Crystal, Symmetry, Theory, Result
Na3TiF7, R3m, PBEsol, Voigt–Reuss–Hill shear modulus 10.23 GPa; Hill Young's modulus E_H 28.26 GPa; C11 43.65 GPa; C12 32.84 GPa; C13 32.30 GPa; C33 88.55 GPa
Nb3Ru4Ir, No. 139, optB88-vdW, average volume per atom 16 Å³ per atom